First-principles data

Ru diffusion along the coincidence interface of Mo(001) with TiN(001), 8:9 lattice match, 45° rotation, strains of -0.7% and -0.7% in TiN by r2SCAN (remark: this method missed its lab check; an idealized interface) -> energy barrier for migration along [010] of the pair formed by Ru on a Mo site and a Mo vacancy 2.78 eV, energy barrier for migration along [-100] of the pair formed by Ru on a Mo site and a Mo vacancy 2.78 eV, Ru interstitial/interstitialcy migration energy, [010] direction 1.78 eV, Ru interstitial/interstitialcy migration energy, [-100] direction 1.78 eV